DFT results

A neutral missing oxygen atom in ZnGa₂O₄ (zinc gallium oxide) in R3m was studied in r²SCAN, where its total magnetic moment difference (cell with one vacancy minus perfect cell) equals 0.00 μB. Within r²SCAN, a neutral missing oxygen atom in Ra₂FeNbO₆ in Fm3̄m is found to have a total magnetic moment difference (cell with one vacancy minus perfect cell) of 0.19 μB. A neutral missing aluminum atom in LiMg₂AlSe₄ in Pc was studied in r²SCAN, where its total magnetic moment difference (cell with one vacancy minus perfect cell) equals 1 μB. A neutral Se vacancy in Ac3SbSe3 in C2 was studied in r2SCAN+rVV10, where its total magnetic moment difference (cell with one vacancy minus perfect cell) equals 0.00 μB. Within r2SCAN+rVV10, a neutral missing nitrogen atom in Ca₂CdN₂ in I4/mmm is found to have a total magnetic moment difference (cell with one vacancy minus perfect cell) of 0.00 μB. Within r²SCAN, a neutral missing aluminum atom in sinhalite (MgAlBO₄) is found to have a total magnetic moment difference (cell with one vacancy minus perfect cell) of 1 μB. Within r2SCAN+U, a neutral missing oxygen atom in Sr₂CrNpO₆ in I4/m is found to have a total magnetic moment difference (cell with one vacancy minus perfect cell) of 4 μB. A neutral missing nitrogen atom in CaCdN in P4/nmm was studied in r²SCAN, where its total magnetic moment difference (cell with one vacancy minus perfect cell) equals 0.00 μB. A neutral missing nitrogen atom in RbLaBe₄N₄ in P4/nbm was studied in r²SCAN, where its total magnetic moment difference (cell with one vacancy minus perfect cell) equals 0.00 μB. Within r²SCAN, a neutral missing selenium atom in sulvanite-type copper vanadium selenide is found to have a total magnetic moment difference (cell with one vacancy minus perfect cell) of 0.00 μB. Within r²SCAN, a neutral missing titanium atom in TiNiPt₂ in Cmcm is found to have a total magnetic moment difference (cell with one vacancy minus perfect cell) of 2.79 μB. A neutral missing cadmium atom in K₄CdBeO₄ in I222 was studied in r²SCAN, where its total magnetic moment difference (cell with one vacancy minus perfect cell) equals 2 μB. Within r2SCAN+U, a neutral missing oxygen atom in KCoO₂ in I4̄2d is found to have a total magnetic moment difference (cell with one vacancy minus perfect cell) of 0.00 μB. Within r²SCAN, a neutral missing cadmium atom in Ba₂CdAs₂ in Pmmn is found to have a total magnetic moment difference (cell with one vacancy minus perfect cell) of 0.00 μB. Within r²SCAN, a neutral missing silicon atom in BaSi₇N₁₀ in Pc is found to have a total magnetic moment difference (cell with one vacancy minus perfect cell) of 0.00 μB. Within r²SCAN, a neutral missing nitrogen atom in LaBe₃N₃ in Pm3̄n is found to have a total magnetic moment difference (cell with one vacancy minus perfect cell) of 1 μB.